Calculated properties

RPBE on r2SCAN geometries gives vacancy-assisted Os migration in RuSi (Pm-3m) (from Os_Si plus V_Si, ground-state pair has Os moved to the Ru sublattice, rich-limit chemical potentials from the elements or vanishing vacancy formation energy, competing compounds neglected) (remark: the same calculation in r2SCAN missed its lab check; may not be converged with the cell's size; diffusion in real samples may be far faster) an activation energy for diffusion including vacancy formation in the ruthenium-rich limit of 1.19 eV and an activation energy for diffusion including vacancy formation in the silicon-rich limit of 1.66 eV.